compound  space group  theory  result
Au<sub>4</sub>Bi<sub>3</sub>Sn<sub>2</sub>  C2/m  r²SCAN+rVV10  electrons per atom (filled shells, Au 5d) 9.6; band centre from the Fermi level (filled shells, Au 5d) -4.87 eV; electrons per atom (filled shells, Sn 5s) 1.7; band centre from the Fermi level (filled shells, Sn 5s) -7.14 eV; electrons per atom (filled shells, Sn 5p) 2.6; band centre from the Fermi level (filled shells, Sn 5p) -3.44 eV
Ba<sub>2</sub>Mg<sub>4</sub>SbSn<sub>3</sub>  P-4m2  r²SCAN  electrons per atom (filled shells, Sb 5s) 1.8; band centre from the Fermi level (filled shells, Sb 5s) -9.53 eV; electrons per atom (filled shells, Sb 5p) 4.2; band centre from the Fermi level (filled shells, Sb 5p) -2.89 eV
C<sub>2</sub>GeNTa<sub>4</sub>  P-6m2  r²SCAN  electrons per atom (filled shells, C 2p) 3.3; band centre from the Fermi level (filled shells, C 2p) -5.61 eV; electrons per atom (filled shells, N 2p) 4.2; band centre from the Fermi level (filled shells, N 2p) -5.51 eV
Ba<sub>4</sub>PdSi<sub>3</sub>  Pmm2  r²SCAN  electrons per atom (filled shells, Ba 5p) 6.0; band centre from the Fermi level (filled shells, Ba 5p) -14.20 eV; electrons per atom (filled shells, Pd 4d) 9.5; band centre from the Fermi level (filled shells, Pd 4d) -3.27 eV; electrons per atom (filled shells, Si 3p) 3.6; band centre from the Fermi level (filled shells, Si 3p) -2.12 eV
Ni<sub>4</sub>Sb<sub>4</sub>Sr<sub>3</sub>  I-43m  r²SCAN  electrons per atom (filled shells, Ni 3d) 9.0; band centre from the Fermi level (filled shells, Ni 3d) -1.86 eV; electrons per atom (filled shells, Sb 5s) 1.7; band centre from the Fermi level (filled shells, Sb 5s) -10.03 eV; electrons per atom (filled shells, Sb 5p) 4.2; band centre from the Fermi level (filled shells, Sb 5p) -3.33 eV
CHfTeZr  P6<sub>3</sub>mc  r²SCAN  electrons per atom (filled shells, Te 5p) 4.4; band centre from the Fermi level (filled shells, Te 5p) -4.31 eV
As<sub>3</sub>Ba<sub>6</sub>Br<sub>2</sub>I  C2/m  r²SCAN+rVV10  electrons per atom (filled shells, I 5p) 5.7; band centre from the valence band top (filled shells, I 5p) -3.72 eV; electrons per atom (filled shells, Br 4p) 5.8; band centre from the valence band top (filled shells, Br 4p) -4.10 eV
ordered LaHf<sub>0.5</sub>Zr<sub>0.5</sub>P<sub>2</sub>  P2/m  r²SCAN  electrons per atom (filled shells, La 5d) 2.1; electrons per atom (filled shells, La 4f) 0.2; band centre from the Fermi level (filled shells, La 4f) -2.06 eV; electrons per atom (filled shells, Hf 5d) 2.8; electrons per atom (filled shells, Zr 4d) 2.9; electrons per atom (filled shells, P 3p) 3.8